α-cristobalite SiO2(101) with 4.9 single silanols per nm², N atom (in C8H17FeN2; bonded to 2 C and Fe; accepting an H bond from O; one of 2 alike) of the adsorbed product of the step O-H* + Fe(iPr-amd)2 → O-Fe(iPr-amd)* + HiPr-amd (iPr-amd = N,N'-diisopropylacetamidinato), coverage 0.61 per nm²
functional: r2SCAN ΔSCF on r2SCAN+rVV10 geometries
remark: not checked against measurements; the product may have lower forms; less sure, as electrons probably drifted into a level that the hole pulls down
N 1s CLS relative to N coordinated to 3 H in an isolated NH3 molecule: -2.38 eV
final-state relaxation contribution to the N 1s chemical shift from nitrogen bonded to 3 hydrogen atoms in the free NH3 molecule: -2.96 eV

pristine (-111) facet of m-HfO2, N atom (bonded to 2 C and Zr, and to Hf of the surface; N-C 1.46 to 1.48 Å, N-Zr 2.37 Å, N-surface Hf 2.37 Å) of intact adsorbed ZrCp(NMe2)3, areal coverage of 0.76 per square nanometer
functional: r2SCAN ΔSCF on r2SCAN+rVV10 geometries
remark: not checked against measurements
ΔBE N 1s vs. isolated ZrCp(NMe2)3 molecule (N bonded to 2 C and Zr, 3-atom average): 0.41 eV
initial-state part of the N 1s shift (relative to N bonded to 2 C and Zr in gaseous ZrCp(NMe2)3, a mean over 3 such atoms): 1.44 eV
final-state (screening) part of the N 1s shift (relative to N bonded to 2 C and Zr in gaseous ZrCp(NMe2)3, a mean over 3 such atoms): -1.03 eV

beta-silicon nitride, defect pair of a silicon-on-nitrogen antisite and silicon-site magnesium, charge -1, on the N site with 3 Si at 1.73 Å, atom: N with 2 Si at 1.63 to 1.64 Å and 1 Mg at 1.94 Å, 1.9 Å from the defect
functional: HSE06 ΔSCF on r2SCAN geometries
remark: such values missed their lab check
N 1s core-level shift relative to the same site in the perfect crystal: -2.41 eV
N 1s core-level binding energy shift relative to the average over N sites in the perfect crystal: -2.31 eV